compound & symmetry & method & remark & result \\
\hline
Li6GeSbSe2 & I4/mmm & r2SCAN, for the best-conducting or the mean polarisation & above a zero of ε1 at 2.98 eV that is too damped to count & energy of the lowest-lying plasmon mode for the most conducting or the mean polarization 14.42 eV \\
Mn3FePd6 & Cm & r2SCAN meta-GGA & - & density 9.73 g cm⁻³; formation energy with respect to competing phases 34 meV atom⁻¹; atomisation energy per atom 4.27 eV per atom; Fermi-level density of states 0.38 per eV per atom \\